Computed values

rhombohedral ordered AuZn0.25Cd0.75 (R-3m) by PET-MAD-S 1.6 (machine-learned potential) (remark: doubtful: it relaxed to a cell whose proportions differ from the given one's by over 8%) → single-crystal elastic constant C11 73.44 GPa, single-crystal elastic constant C12 76.99 GPa, single-crystal elastic constant C13 93.66 GPa, single-crystal elastic constant C33 159.5 GPa, single-crystal elastic constant C44 28.06 GPa, Γ-point frequency of the computational cell's topmost phonon branch 168.8 1/cm
trigonal CrMn3Te4 (P-3m1), (10-10) slab, 10.7 Å film by DFT-PBEsol (remark: not the ground state; doubtful) → γ_surf 0.6 J m-2
Ge3Si3N8 (C2), Ga substituting for Si (site 2 of 2), 1 in 6 by WC → total spin magnetic moment of the cell 1 μ_B, largest local magnetic moment (spin contribution) 0.100 μ_B
TaAsP, film, in (100) orientation,, about 12 Å thick (on the ordered crystal's own axes), with Sb for the outermost As by DFT-PBEsol (remark: doubtful: the average over energy may be far from the value at the Fermi level itself, and can even change the other way) → DOS within ~0.2 eV of EF 0.331 states/eV per atom
monoclinic BaSrZrTiO6 (Pm) by rigid-ion Morse (force field) (remark: doubtful) → B0 172 GPa
monoclinic AlB3N4 (Pm), mercury-for-aluminum substitution, 1 in 4 by SevenNet-0 (machine-learned potential) (remark: doubtful: it includes the strain energy of another functional's geometry) → substitution energy 5.7 eV
rhombohedral BiInSe3 (R3m), 2D slab, 1 layer by revPBE+D3(BJ) (remark: doubtful: it includes the strain energy of another functional's geometry) → enthalpy of formation -0.4 eV per atom
K4ZnAsP (R3m) by r2SCAN+D3(BJ) → CBM effective mass 0.28 mₑ
cubic Si4GeC3 (P-43m), nitrogen-for-carbon substitution, 8.33% N by revTPSS → DOS within ~0.4 eV of EF 0.063 states/eV per atom
trigonal TaNb2V2N5 (P3m1) by DFT-PBEsol → enthalpy of formation -1.3 eV per atom
rhombohedral ordered Ga0.5Al0.5 (R-3m) by DFT-PBEsol → lattice parameter a 2.861 Å, length of lattice vector c 14.37 Å
tetragonal GeSi2C2Sn (I-4m2) by DFT-PBEsol → cell volume per atom 15 Å³ per atom